First-principles data

At the harmonic transition-state theory on r²SCAN+rVV10//rev-vdW-DF2 level, cyclo[CH(SiH)CHCHCHCH]* ⟶ cyclo[CH(Si)CHCHCHCH]* + H* on NiSi₂(111) with Si termination (remark: the same calculation in rev-vdW-DF2 missed its lab check on barriers) shows a log10 of the forward rate constant in s⁻¹ (200 °C) of 4.8, a log10 of the forward rate constant in s⁻¹ (300 °C) of 6.3, a log10 of the forward rate constant in s⁻¹ (400 °C) of 7.3 and a log10 of the backward rate constant in s⁻¹ (300 °C, per site at unit coverages) of 7.0.

At the harmonic transition-state theory on r²SCAN+rVV10//rev-vdW-DF2 level, the reaction Ti(NH2)I* → Ti(NH2)* + I* on N/Ti-terminated TiN(100) (remark: the same calculation in rev-vdW-DF2 missed its lab check on barriers) shows a log10 of the forward rate constant in s⁻¹ (200 °C) of -0.6, a log10 of the forward rate constant in s⁻¹ (300 °C) of 1.9, a log10 of the forward rate constant in s⁻¹ (400 °C) of 3.5 and a log10 of the backward rate constant in s⁻¹ (300 °C, per site at unit coverages) of 13.1.